Simulation summary

Fe2Pt3Ni3 (No. 47), H_i (q = 0), periodic cell with 32 atoms
functional: DFT-PBEsol
D(E) averaged from about 0.4 eV below to about 0.4 eV above EF: 0.951 states/eV per atom
spin polarisation of the electronic states near the Fermi level: -52.45 %
total spin magnetic moment of the cell: 37.4 μ_B
maximum local spin moment: 3.095 μ_B